Q: What does r2SCAN meta-GGA give for MgMnPt4Al2 [R-3m]?
A: The imaginary dielectric function ε2 (interband only) at 0.5 eV is 53, the imaginary dielectric function ε2 (interband only) at 0.75 eV is 19, the imaginary dielectric function ε2 (interband only) at 1 eV is 11, the imaginary dielectric function ε2 (interband only) at 1.25 eV is 13, the imaginary dielectric function ε2 (interband only) at 1.5 eV is 13 and the imaginary dielectric function ε2 (interband only) at 2 eV is 8.6.

Task: estimate the r²SCAN+U+rVV10 result for ordered Cs0.5Rb0.5CoCl3 [C2/c].
Answer: nearest-neighbour bond length d(Co–Cl) 2.22 angstrom, nearest-neighbour bond length d(Rb–Cl) 3.25 angstrom and nearest-neighbour bond length d(Cs–Cl) 3.43 angstrom